{"compound": "Pca2_1 Hf0.5Zr0.5O2 (001) slab in vacuum (6 cation layers)", "system": "polar axis: c, cation order: alternating Hf/Zr planes, NH3 uptake per face: 1 per 26 Å² cell, face labels: by as-cut polarization", "method": "r²SCAN on r²SCAN+rVV10 geometries", "remark": "not checked against measurements; the film left that phase as it relaxed, and what it became depends on the search; rough, as the bare film leaves this phase", "adsorption energy per NH3 relative to the bare film (negative if favorable) [eV]": -0.892}
{"compound": "Pca2_1 ZrO2 (101) slab in vacuum (8 cation layers)", "system": "polar axis along c, 3 HF adsorbed on each surface per 37 Å² cell", "method": "one-shot HSE06 on r²SCAN+rVV10 orbitals and geometries", "remark": "not checked against measurements; includes the effect of the field from its faces' net charge; the bare film is only metastable; it may have no barrier to the lower form; only metastable", "adsorption energy per HF relative to the bare film (negative if favorable) [eV]": -1.858}